Calculations on tetragonal TaIr (space group P4/nmm, #129) with HSE yield a density of states within about 0.2 eV of the Fermi level of 0.624 states/eV per atom and a mean Fermi velocity of 5.507 10⁵ m/s.

Calculations on V₂GaC MAX phase ([11̄00] axis strained uniaxially by -0.5%) with r2SCAN+rVV10 yield a density of states within about 0.2 eV of the Fermi level of 0.560 states/eV per atom, an energy relative to the unstrained cell of 0.284 meV/atom and a uniaxial stress, positive in tension of -1.534 GPa.

Calculations on orthorhombic Co₃Pt₅ (space group Pmm2, #25) with WC yield a density of states within about 0.2 eV of the Fermi level of 1.129 states/eV per atom, a spin polarisation near the Fermi level of -42.08 % and a largest spin moment on one atom of 1.941 μB.

With r²SCAN, we obtain for Hf5Pd (space group Cmmm) a density of states within about 0.2 eV of the Fermi level of 1.091 states/eV per atom.

Calculations on tetragonal CaAg₂Si₂ (space group I4/mmm, #139) (-2.4% (100) biaxial strain) with GGA-PBEsol yield a density of states within about 0.2 eV of the Fermi level of 0.272 states/eV per atom, an energy relative to the unstrained cell of 13.10 meV/atom and a mean in-plane stress, positive in tension of -4.877 GPa.

Calculations on tetragonal HfIr (space group P4/mmm, #123) with r²SCAN yield a density of states within about 0.2 eV of the Fermi level of 0.686 states/eV per atom, a mean Fermi velocity of 5.234 10⁵ m/s, a shear modulus (Hill average) of 72.13 GPa, a Young's modulus (Hill average) of 195.4 GPa, an elastic constant C11 of 320.3 GPa and an elastic constant C12 of 146.1 GPa.

Calculations on Re5Ga (space group Cmmm) with optB86b-vdW yield a density of states within about 0.2 eV of the Fermi level of 0.952 states/eV per atom.

With r²SCAN, we obtain for trigonal LaLiCu₂Ni₂ (space group P3̄m1, #164) a density of states within about 0.2 eV of the Fermi level of 0.526 states/eV per atom.

Calculations on orthorhombic ZrTaMo₄ (space group Cmmm, #65) (strained +2.4% in shear between [010] and [001]) with MVS yield a density of states within about 0.2 eV of the Fermi level of 0.513 states/eV per atom.

Calculations on orthorhombic Mn₃FeHg₂Al₂ (space group Fmmm, #69) with optPBE-vdW yield a density of states within about 0.2 eV of the Fermi level of 0.575 states/eV per atom, a spin polarisation near the Fermi level of -33.06 % and a largest spin moment on one atom of 3.016 μB.

Calculations on rhombohedral FeNi₂Au (space group R3̄m, #166) (+1.5% (0001) biaxial strain) with r²SCAN yield a density of states within about 0.2 eV of the Fermi level of 0.802 states/eV per atom, a mean Fermi velocity of 3.848 10⁵ m/s, a spin polarisation near the Fermi level of -66.21 % and a largest spin moment on one atom of 3.134 μB.

With BEEF-vdW, we obtain for tetragonal YPd₅Se (space group P4/mmm, #123) (cell parameters taken from YPd₅Te) a density of states within about 0.2 eV of the Fermi level of 0.589 states/eV per atom.